formula & space group & system & theory & bond length C-W (at the defect) [Å] \\
\hline
hafnium zirconate & Pc & defect pair of a tungsten dopant on a hafnium site and a carbon dopant on an oxygen site, polar ortho. phase, Hf and Zr (001) planes stacked alternately, O site of coordination number 3, net charge -1, C1 defect symmetry & HSE06 at r2SCAN's lattice & 1.785 \\